HSEsol run on MoNiP (Pnma), (001) surface, 10.4 Å film finished: calculated bandgap = 0.0 eV; vs measured: bulk MoNiP (Fe2P type, P-62m): band gap = 0 eV (a metal, no gap)